| Formula | Space group | Method | Polycrystalline shear wave velocity [km s⁻¹] | Debye temperature Θ_D from the average sound velocity [K] | experiment |
|---|---|---|---|---|---|
| Cd3Zn2MgSe3Te3 | No. 8 | PBEsol | 1.766 | 192.7 | - |
| Al4P3N | No. 221 | HSE06 | 5.150 | 702.4 | - |
| MgPbSrO2ICl | No. 8 | PBEsol | 1.779 | 207.7 | - |
| In2CuAgSeS3 | No. 1 | MACE-MPA-0 (machine-learned potential) | 1.838 | 212.3 | - |
| ordered Ta0.5Nb0.5Mo4 | No. 65 | PET-OMat-S (machine-learned potential) | 3.070 | 403.9 | - |
| BiLaRb2Te2S2 | No. 10 | PBEsol | 1.876 | 190.8 | - |
| aluminum nitride AlN | No. 160 | PET-OMAD-S (machine-learned potential) | 5.969 | 901.5 | AlN (P63mc): Debye temperature = 1150 K (298 K); AlN (wurtzite, P63mc): transverse speed of sound = 6333 m/s |
| palladium aluminum gallium oxide Pd3Al2GaO6 | No. 12 | MACE-MPA-0 (machine-learned potential) | 2.293 | 343.2 | - |
| MoWPt10 | C2/m | EAM (force field) | 1.530 | 207.6 | - |
| ordered Mg0.5Zn0.5Ga2O4 | No. 216 | PET-OMat-S (machine-learned potential) | 3.752 | 563.7 | - |
| CsKCd2Cl4Br2 | I4/mmm | HSE06 | 1.903 | 202.4 | - |
| gallium aluminum sulfide GaAlS3 | No. 9 | PBEsol | 2.823 | 335.0 | - |
| ordered Cd0.25Hg0.75BiAs | No. 156 | PBEsol | 1.287 | 144.7 | - |
| Sc2TeS2 | Cc | PET-OMAD-S (machine-learned potential) | 3.002 | 349.8 | - |
| Zn2Pd3PtSi4 | C2 | PET-OMat-S (machine-learned potential) | 2.380 | 313.4 | - |
| Ti-Ir compound TiIr | No. 63 | PBEsol | 2.525 | 345.6 | - |
| Mn-Al compound Mn5Al | No. 123 | PBEsol | 3.618 | 542.1 | - |
| Sc-Ti-Zn compound Sc2TiZn6 | No. 191 | PBEsol | 3.261 | 427.3 | - |
| ordered Cd0.25Zn0.75Se0.5S0.25Te0.25 | No. 8 | PET-OMAD-S (machine-learned potential) | 2.069 | 238.2 | - |
| Zn-Ni-In compound ZnNi2In | No. 123 | PBEsol | 2.289 | 323.9 | - |
| ordered Ba1.5Sr0.5Zn0.5Cd0.5 | No. 38 | PET-MAD-S 1.6 (machine-learned potential) | 1.488 | 139.7 | - |
| ordered Zn0.2Cd0.8S0.6Te0.4 | No. 1 | Stillinger-Weber (force field) | 2.366 | 261.4 | - |
| TiGeSi2O8 | No. 71 | SevenNet-l3i5 (machine-learned potential) | 5.540 | 878.4 | - |
| Ru-Pt-Ni compound RuPt3Ni2 | No. 156 | PBEsol | 2.180 | 307.3 | - |